Simulation summary

Pb2SiGe7 [Imm2] | r2SCAN | mean distance from Ge to its 4 nearest neighbours 2.542 Å
Si₃GeO₈ [P2₁2₁2] | HSE06 | mean distance from Ge to its 4 nearest neighbours 1.723 Å
MgHgPbGeAs4 [C2] | r2SCAN | mean distance from Ge to its 4 nearest neighbours 2.447 Å
Sn3GeP4 [C2/m] | r²SCAN+D3(BJ) | mean distance from Ge to its 4 nearest neighbours 2.445 Å | mean distance from Sn to its 4 nearest neighbours 2.585 Å
Cu₄SiGeS₆ [P1] | HSE06 | mean distance from Ge to its 4 nearest neighbours 2.248 Å
Sc₄SiGe₃O₁₄ [P1] | r2SCAN | mean distance from Ge to its 4 nearest neighbours 1.745 Å
Si6CGe5 [C2] | r2SCAN | mean distance from Ge to its 4 nearest neighbours 2.389 Å
Mg₂Ag₄SnGeSe₈ [C2] | r2SCAN | mean distance from Ge to its 4 nearest neighbours 2.389 Å | mean distance from Sn to its 4 nearest neighbours 2.546 Å
Zn₂SnGeAsSb₃ [P1] | r2SCAN | mean distance from Ge to its 4 nearest neighbours 2.620 Å
Ag₈Si₃GeS₁₂ [P1] | r2SCAN | mean distance from Ge to its 4 nearest neighbours 2.228 Å
Hg₄Sn₂SiGeAs₈ [Amm2] | r2SCAN | mean distance from Ge to its 4 nearest neighbours 2.468 Å
Si₂GeO₆ [Ima2] | r2SCAN | mean distance from Ge to its 4 nearest neighbours 1.734 Å
Si₈GeCSn₆ [Cm] | r2SCAN | mean distance from Ge to its 4 nearest neighbours 2.614 Å | mean distance from C to its 4 nearest neighbours 2.298 Å
SiGeC₂ [Pmn2₁] | r2SCAN | mean distance from Ge to its 4 nearest neighbours 1.962 Å
SnGe₂Si₃N₈ [Cc] | r2SCAN | mean distance from Ge to its 4 nearest neighbours 1.841 Å | mean distance from Sn to its 4 nearest neighbours 2.003 Å
Pd₂SiGe₅P₄ [P1] | r2SCAN | mean distance from Ge to its 4 nearest neighbours 2.409 Å
Ba₂Co₂SiGe [Imma] | PBEsol | mean distance from Ge to its 4 nearest neighbours 2.322 Å
LaAlGeO₅ [C2/c] | HSE06 | mean distance from Ge to its 4 nearest neighbours 1.751 Å
Rb₈SiGeO₈ [P1] | r2SCAN | mean distance from Ge to its 4 nearest neighbours 1.783 Å
Ag₈SiGe₃S₁₂ [P1] | r2SCAN | mean distance from Ge to its 4 nearest neighbours 2.231 Å
Zn₂SiGeP₃Sb [P1] | HSE06 | mean distance from Ge to its 4 nearest neighbours 2.412 Å
Zr₄Pt₄SnGeSi₂ [Pm] | HSE06 | mean distance from Ge to its 4 nearest neighbours 2.678 Å | mean distance from Sn to its 4 nearest neighbours 2.721 Å
thortveitite-type In₂Ge₂O₇ [C2/m] | HSE06 | mean distance from Ge to its 4 nearest neighbours 1.744 Å
Cu4Zn2SnGeSe8 [Amm2] | r2SCAN | mean distance from Ge to its 4 nearest neighbours 2.434 Å